First-principles data

## amorphous In-Ga mixed oxide with a molar In-to-Ga ratio of 1:2, In atom (bonded to 5 O at 2.06 to 2.32 Å), quenched structure 3, no defects
HSE06 on r2SCAN geometries results
remark: such values missed their lab check, which had only other elements; a learned potential made the glass
¹¹⁵In quadrupolar coupling constant C_Q: -137 MHz

## amorphous In-Ga mixed oxide with a molar In-to-Ga ratio of 3:1, In atom (with a share of the trapped electrons; neighbours O at 2.24, 2.25, 2.30 and 2.33 Å; nearest metal In at 3.01 Å; 1.65 Å from the defect) at an O vacancy (charge 0; the missing O was bonded to 3 In and 1 Ga; nearest metals In at 1.7 Å, In at 2.0 Å, Ga at 2.4 Å, In at 2.7 Å and In at 3.6 Å)
r²SCAN results
remark: such values missed their lab check, which had only other elements; a learned potential made the glass
¹¹⁵In quadrupolar coupling constant C_Q: -211 MHz
quadrupolar asymmetry parameter ηQ: 0.31

## amorphous form of In2O3, In atom (bonded to 6 O; to 5 O without the defect; 3.45 Å from the defect) at an O vacancy (charge +2; the missing O was bonded to 3 In; nearest metals In at 2.2 Å, In at 2.3 Å, In at 2.4 Å, In at 3.1 Å and In at 3.2 Å)
r²SCAN results
remark: such values missed their lab check, which had only other elements; a learned potential made the glass
¹¹⁵In quadrupolar coupling constant C_Q: 256 MHz
quadrupolar asymmetry parameter ηQ: 0.18

## amorphous In-Zn mixed oxide with a molar In-to-Zn ratio of 2:1, In atom (bonded to 4 O; to 5 O without the defect; 2.06 Å from the defect) at an O vacancy (charge +2; the missing O was bonded to 2 In and 1 Zn; nearest metals In at 2.1 Å, Zn at 2.4 Å, In at 3.0 Å, Zn at 3.0 Å and In at 3.2 Å)
LAK on r2SCAN geometries results
remark: such values missed their lab check, which had only other elements; a learned potential made the glass; includes a lasting rearrangement of the glass
¹¹⁵In quadrupolar coupling constant C_Q: -299 MHz

## amorphous In-Zn oxide (In:Zn = 5:1), In atom (bonded to 5 O; 3.63 Å from the defect) at interstitial H (charge -1; as H on metal; nearest metals In at 1.9 Å, In at 1.9 Å, In at 3.1 Å, In at 3.3 Å and Zn at 3.4 Å)
LAK on r2SCAN geometries results
remark: such values missed their lab check, which had only other elements; a learned potential made the glass; usually not the lowest form at this charge
¹¹⁵In quadrupolar coupling constant C_Q: 213 MHz

## amorphous In-Ga mixed oxide with a molar In-to-Ga ratio of 2:1, In atom (bonded to 6 O at 2.03 to 2.57 Å), quenched structure 8, no defects
HSE06 on r2SCAN geometries results
remark: such values missed their lab check, which had only other elements; a learned potential made the glass
¹¹⁵In quadrupolar coupling constant C_Q: -411 MHz

## a-InGaZnO (In:Ga:Zn = 2:1:3), In atom (bonded to 5 O and 1 H; to 5 O without the defect; 1.89 Å from the defect) at interstitial H (charge -1; as H on metal; nearest metals Zn at 1.6 Å, In at 1.9 Å, Zn at 2.4 Å, Zn at 2.5 Å and Ga at 2.9 Å)
r²SCAN results
remark: such values missed their lab check, which had only other elements; a learned potential made the glass; usually not the lowest form at this charge
¹¹⁵In quadrupolar coupling constant C_Q: -181 MHz
quadrupolar asymmetry parameter ηQ: 0.72

## amorphous In-Zn mixed oxide with a molar In-to-Zn ratio of 1:1, In atom (bonded to 5 O; 2.77 Å from the defect) at an O vacancy (charge +2; the missing O was bonded to 4 In; nearest metals In at 2.3 Å, In at 2.5 Å, In at 2.7 Å, In at 2.8 Å and Zn at 3.1 Å)
LAK on r2SCAN geometries results
remark: such values missed their lab check, which had only other elements; a learned potential made the glass; includes a lasting rearrangement of the glass
¹¹⁵In quadrupolar coupling constant C_Q: 256 MHz

## amorphous In-Ga mixed oxide with a molar In-to-Ga ratio of 1:1, In atom (bonded to 6 O; 3.94 Å from the defect) at interstitial H (charge -1; as a hydroxyl; nearest metals In at 2.5 Å, In at 2.5 Å, In at 2.6 Å, In at 2.8 Å and Ga at 3.0 Å)
r²SCAN results
remark: such values missed their lab check, which had only other elements; a learned potential made the glass; metals trap two of the electrons, and in HSE06 such forms are almost never as stable as charge +1; includes a lasting rearrangement of the glass; the sign means little, as η is near 1
¹¹⁵In quadrupolar coupling constant C_Q: -110 MHz
quadrupolar asymmetry parameter ηQ: 0.92

## a-InGaZnO (In:Ga:Zn = 10:1:1), In atom (bonded to 5 O; to 6 O without the defect; 2.48 Å from the defect) at an O vacancy (charge 0; the missing O was bonded to 4 In; nearest metals In at 1.7 Å, In at 2.0 Å, In at 2.5 Å, In at 2.9 Å and Zn at 3.7 Å)
LAK on r2SCAN geometries results
remark: such values missed their lab check, which had only other elements; a learned potential made the glass
¹¹⁵In quadrupolar coupling constant C_Q: 311 MHz

## a-InGaZnO (In:Ga:Zn = 3:2:1), In atom (bonded to 6 O at 2.13 to 2.28 Å), quenched structure 3, no defects
HSE06 on r2SCAN geometries results
remark: such values missed their lab check, which had only other elements; a learned potential made the glass
¹¹⁵In quadrupolar coupling constant C_Q: -113 MHz

## amorphous InGaZnO4, In atom (with a share of the trapped electrons; neighbours O at 2.10, 2.28 and 2.30 Å; nearest metal Zn at 2.63 Å; 2.08 Å from the defect) at an O vacancy holding one H (charge -1; as H on metal; the missing O was bonded to 2 In and 2 Zn; nearest metals Zn at 1.8 Å, Zn at 2.0 Å, In at 2.1 Å, In at 2.6 Å and Zn at 3.8 Å)
r²SCAN results
remark: such values missed their lab check, which had only other elements; a learned potential made the glass; it may ionize in a larger cell; metals trap two of the electrons, and in HSE06 such forms are almost never as stable as charge +1
¹¹⁵In quadrupolar coupling constant C_Q: -451 MHz
quadrupolar asymmetry parameter ηQ: 0.23

## amorphous In-Ga-Zn oxide (In:Ga:Zn = 2:3:1), In atom (bonded to 6 O at 2.12 to 2.31 Å), defect-free, quenched sample 4
HSE06 on r2SCAN geometries results
remark: such values missed their lab check, which had only other elements; a learned potential made the glass; the sign means little, as η is near 1
¹¹⁵In quadrupolar coupling constant C_Q: -140 MHz

## amorphous In-Ga-Zn oxide (In:Ga:Zn = 3:1:2), In atom (bonded to 5 O; to 6 O without the defect; 2.54 Å from the defect) at an O vacancy holding two H (charge 0; as two H on metals; the missing O was bonded to 4 In; nearest metals In at 2.1 Å, In at 2.2 Å, In at 2.5 Å, In at 2.5 Å and Ga at 3.6 Å)
HSE06 on r2SCAN geometries results
remark: such values missed their lab check, which had only other elements; a learned potential made the glass
¹¹⁵In quadrupolar coupling constant C_Q: 241 MHz

## amorphous In-Zn mixed oxide with a molar In-to-Zn ratio of 1:3, In atom (bonded to 6 O; to 5 O without the defect; 3.53 Å from the defect) at an O vacancy (charge 0; the missing O was bonded to 3 In and 1 Zn; nearest metals In at 1.8 Å, In at 2.0 Å, Zn at 2.5 Å, In at 2.7 Å and In at 3.5 Å)
r²SCAN results
remark: such values missed their lab check, which had only other elements; a learned potential made the glass; it may ionize in a larger cell
¹¹⁵In quadrupolar coupling constant C_Q: -215 MHz
quadrupolar asymmetry parameter ηQ: 0.66